Simulation summary

| Compound | Symmetry | Functional | Formation energy [eV/atom] | lab value |
|---|---|---|---|---|
| Hg3NbF6 | P-31m | r²SCAN+rVV10 | -2.3 | - |
| cubic copper(I) sulfide | - | DFT-r2SCAN | -0.1 | Cu2S (orthorhombic): formation enthalpy -79.5 kJ/mol (298 K) |
| Au2 Ca1 Zn3 | P6/mmm | DFT-r2SCAN | -0.5 | - |
| Bi1 S2 Sb1 Se1 | R3m | r²SCAN+rVV10 | -0.3 | - |
| Rb1 Se1 Tl1 | P4/nmm | r²SCAN+rVV10 | -0.8 | - |
| Bi2 Cl1 Cs1 F6 | C2/m | r²SCAN+rVV10 | -2.5 | - |
| LaRuSi2P | I4mm | DFT-r2SCAN | -0.9 | - |
| LiSr2MnH6 | R-3m | r²SCAN+rVV10 | -0.5 | - |
| Si2 Tc2 Th1 | I4/mmm | DFT-r2SCAN | -0.7 | - |
| Mg3 Rh5 | Im-3m | DFT-r2SCAN | -0.3 | - |
| Al2 Ni1 Si1 Sr1 | I4mm | DFT-r2SCAN | -0.5 | - |
| F3 Li1 Pb1 | R3m | DFT-r2SCAN | -2.8 | - |
| Ba2 O3 Tl2 | R-3m | DFT-r2SCAN | -1.9 | - |
| Ti2NbIn | Fm-3m | r²SCAN+rVV10 | -0.2 | - |
| B30 Ba6 Na23 | Pmmm | DFT-r2SCAN | -0.3 | - |
| Ce1 P2 Ru2 | I4/mmm | DFT-r2SCAN | -1.1 | - |
| Ba1 Ca1 Nb4 O8 | P2/c | DFT-r2SCAN | -2.9 | - |
| La2MgTiO6 (lanthanum magnesium titanate) | Pmma | DFT-r2SCAN | -3.5 | - |
| Ir2 Rh6 Sc1 | Immm | DFT-r2SCAN | -0.2 | - |
| Pd3PtIn4 | Im-3m | DFT-r2SCAN | -0.5 | - |
| TiH2 (titanium hydride) | P63mc | DFT-PBE | -0.4 | TiH2 (phase not stated): formation enthalpy -144.3 kJ/mol (298 K) |
| Al1 O8 Pt2 Ta1 | Immm | DFT-r2SCAN | -1.9 | - |
| Ga1 P1 Si1 | Imm2 | DFT-HSE06 | -0.3 | - |
| Ag1 Te2 Tm1 | P-421m | r²SCAN+rVV10 | -1.0 | - |
| SrRe2O8 (strontium perrhenate) | P-3 | DFT-r2SCAN | -2.2 | - |
| TiGa2 | I41/amd | r²SCAN+rVV10 | -0.5 | - |
| Ba1 Ge1 H1 | Cmcm | DFT-r2SCAN | -0.6 | - |
| As2 Cu2 Li2 Y1 | R-3m | DFT-PBEsol | -0.7 | - |
| Ca2BCF3 | Pcca | r²SCAN+rVV10 | -2.9 | - |
| Hg3 Pb1 Sr2 | P3m1 | DFT-r2SCAN | -0.6 | - |
| Hf2 Os1 Si2 | P4/mbm | DFT-r2SCAN | -0.9 | - |
| beta-InCl | Cmcm | r²SCAN+rVV10 | -0.9 | InCl (cubic, P213): formation enthalpy -186.2 kJ/mol (298 K) |